DFT results

When Al4PAs3 [Amm2] is calculated with LDA+SOC, the hole eff. mass (directional harmonic avg.) is 0.241 m_0.
When BaMgTi2O6 [No. 160] is calculated with DFT-r2SCAN, the hole eff. mass (directional harmonic avg.) is 1.438 m_0.